First-principles data

compound; space group; functional; result
Ba2AuAl7; #115; DFT-r2SCAN; "interband ε2 (3 eV) 16; interband ε2 (5 eV) 4.8"
La2YScBi4; #10; r²SCAN+rVV10; "interband ε2 (3 eV) 13; interband ε2 (5 eV) 9.1"
LaScS2; R3m; DFT-r2SCAN; "interband ε2 (0.5 eV) 23; interband ε2 (0.75 eV) 67; interband ε2 (1 eV) 44; interband ε2 (1.25 eV) 22; interband ε2 (1.5 eV) 9.2; interband ε2 (2 eV) 3.7"
LaPd2CuGa2; #65; DFT-r2SCAN; "interband ε2 (0.5 eV) 76; interband ε2 (0.75 eV) 35; interband ε2 (1 eV) 23; interband ε2 (1.25 eV) 23; interband ε2 (1.5 eV) 18; interband ε2 (2 eV) 12"